[MACE-MPA-0 (machine-learned potential)] CoAl7 (space group P2/m): volume = 15.1 Å³ per atom
[PBEsol+D3] hexagonal CaCdOSe (space group P63mc): volume = 20.3 Å³ per atom
[r2SCAN+D3(BJ)] tetragonal K2PF5 (space group I4mm): volume = 15.8 Å³ per atom
[PBEsol] trigonal Zn3S2Se (space group P3m1), +3% biaxial strain parallel to (0001): volume = 21.1 Å³ per atom
[PBEsol] monoclinic Cs3KRb2Au3F3 (space group Cm): volume = 30.8 Å³ per atom
[mBEEF] rhombohedral Rb2Na2HgAs2 (space group R-3m): volume = 36.0 Å³ per atom
[r2SCAN+rVV10+SOC] tetragonal FrCsAt2 (space group P4/mmm), -0.8% biaxial strain parallel to (001): volume = 50.8 Å³ per atom
[optB88-vdW] monoclinic ordered Cd0.2Hg0.8Se0.6Te0.4 (space group Cm): volume = 32.7 Å³ per atom